CsAu3Te2 (space group P-3m1); HSE06; theoretical band gap 2.47 eV
KVWCl6 (space group P1), transition: Néel; r2SCAN linear response; energy width of the spin-wave dispersion from a linear-response (LR) calculation 128 meV; spin-wave velocity v_sw from linear-response theory 57.5 km/s
Ag2RuNbO6 (space group C2); r2SCAN; density 6.21 g/cm³; cohesive energy 4.97 eV/atom
K4CuO4 (space group I4/m); r2SCAN; net spin moment 0.11 μ_B/atom
CaMn2TiO6 (space group R3); PBE; E_f -2.35 eV/atom
Na2Pd3Si5 (space group Ibam); r2SCAN; net spin moment 0.00 μ_B/atom
TlBiHgF6 (space group P-6); HSE06; theoretical lowest direct bandgap 4.15 eV; density 8.87 g/cm³; signed distance to the hull of all other phases (positive above) 43 meV per atom
KNaBiAs (space group P21/c); r2SCAN+rVV10; shear modulus 8.3 GPa; Young's modulus 21.6 GPa
Tl3MgOF5 (space group I4mm); HSE06; theoretical band gap 3.43 eV
Sc2Pt5In4 (space group P3m1); r2SCAN; density 12.27 g/cm³; signed distance to the hull of all other phases (positive above) 18 meV per atom; cohesive energy 5.08 eV/atom; total DOS at the Fermi energy 0.38 per eV per atom
HfVAs (space group P4/nmm); r2SCAN; net spin moment 0.00 μ_B/atom
Sm2MnN3 (space group Immm); PBE; incompressibility 159 GPa
Hg3BeTe2Cl4 (space group P3m1); r2SCAN+rVV10; E_f -0.87 eV/atom
Cs2TlMnCl6 (space group R-3m); PBE+U; maximum local moment m_max 4.37 Bohr magnetons; saturation magnetisation μ_0M_s 0.00 T; abs(P(E_F)) 0.0 %; lowest energy among non-FM spin configurations, referenced to FM -19 meV per magnetic atom
BaReO2N (space group P4/mmm), no spin; r2SCAN; E_f -1.74 eV/atom
CsRbO (space group R-3m); HSE06; net spin moment 0.00 μ_B/atom